## amorphous-phase InGaZnO₄, In atom (neighbours O at 2.04, 2.18, 2.18 and 2.22 Å; nearest metal Zn at 2.83 Å; 2.55 Å from the defect) at an O vacancy holding one H (charge 0; as H on metal; the missing O was bonded to 1 In and 3 Zn; nearest metals Zn at 1.7 Å, Zn at 1.9 Å, Zn at 2.6 Å, In at 2.7 Å and Ga at 3.2 Å)
r²SCAN results
remark: a learned potential made the glass; this form is never the stable one in HSE06
s-like net spin within the atom's PAW radius: 0.044 electrons
p-orbital spin population in the atom's PAW sphere: 0.049 electrons
net spin of d character in the atom's projector augmented-wave sphere: 0.019 electrons